Simulation summary

| formula | case | theory | remark | surface segregation energy from a substitutional site in bulk Rh, solute left at its as-cleaved site (negative if bound) [eV] |
|---|---|---|---|---|
| Sn solute at the Σ7(321)[-111] STGB of fcc Rh | one segregated atom for every 0.81 nm² of boundary | DFT-r2SCAN | not checked against measurements; the host has moments that may be an artifact | -1.54 |